When NaRb2TlF6 in No. 148 (ε_biax = -2.25% in the (0001) plane, all other strains zero) is calculated with HSE06, the theoretical smallest direct gap is 5.798 eV.